Simulation summary

According to PET-OMAD-S (machine-learned potential), La2 Lu1 N1 Sn1 (P4/mmm, #123) (remark: without LO-TO splitting) has a maximum zone-center phonon frequency (no LO-TO splitting) of 317 cm^-1.

According to PBEsol, PtCuGa4 (P4/mmm) (remark: without LO-TO splitting) has a maximum zone-center phonon frequency (no LO-TO splitting) of 215 cm^-1.